crystal  space group  case  theory  remark  ΔEf [eV]
W3VCN3  P3m1, no. 156  neutral vacant W site (site 1 of 3), 32-atom cell, chemical potentials of the pure elements  PBEsol  -  2.58
Al4GaAu3La2  P-4m2, no. 115  neutral vacant Al site (site 3 of 3), 30-atom cell, chemical potentials of the pure elements  MS-PBEl  doubtful: it includes the strain energy of another functional's geometry  1.71
ZnBaCl4  Pbcn, no. 60  neutral vacant Cl site (site 1 of 2), 24-atom cell, chemical potentials of the pure elements  PBEsol  -  3.77
Co4Hf2ScSi4  C2/m, no. 12  neutral vacant Hf site, 33-atom cell, chemical potentials of the pure elements  HSE06  doubtful: it includes the strain energy of another functional's geometry  5.00
elpasolite NiKRb2F6  -  neutral antisite Rb on the K sublattice, 40-atom cell, chemical potentials of the pure elements  PBEsol  -  0.25
Mg8ScPt6  R-3  neutral C interstitial, 30-atom cell, from the pure elements  HSE06  doubtful: it includes the strain energy of another functional's geometry  2.89
KV5S8  C2/m  neutral V vacancy (site 3 of 3), 28-atom cell, from the pure elements  PET-OMat-S (machine-learned potential)  -  2.24
Mn2CaNAs  Cmcm, no. 63  neutral vacant Ca site, 30-atom cell, chemical potentials of the pure elements  SevenNet-l3i5 (machine-learned potential)  -  3.76
AgAu2Pd6  C2/m, no. 12  neutral vacant Au site, 36-atom cell, chemical potentials of the pure elements  HSE06  doubtful: it includes the strain energy of another functional's geometry  1.56
NaLiBa2H6  P4/mmm  neutral Na vacancy, 40-atom cell, from the pure elements  MACE-MPA-0 (machine-learned potential)  -  1.18
Cd4Hg2SeTe5  P3m1  neutral Te vacancy (site 1 of 5), 36-atom cell, from the pure elements  PBEsol  -  1.42
SrAg2SnS3Se  P1  neutral Ag vacancy (site 1 of 2), 32-atom cell, from the pure elements  PBEsol  -  0.08
Rh5Sn  Cmmm  neutral Sn vacancy, 36-atom cell, Rh-rich  BEEF-vdW  doubtful: it includes the strain energy of another functional's geometry  1.79
Ni3Co3Si4  Pmm2, no. 25  neutral vacant Ni site (next to 2 Co, 3 Ni and 6 Si), 30-atom cell, chemical potentials of the pure elements  PET-OMat-S (machine-learned potential)  -  1.46
Pd4Bi3  I4/mmm  neutral C interstitial, 35-atom cell, Pd-rich  PBEsol  doubtful  3.97
Zn3Cd3S4Te2  Cm, no. 8  neutral vacant Zn site (site 1 of 3), 36-atom cell, chemical potentials of the pure elements  r2SCAN  -  2.02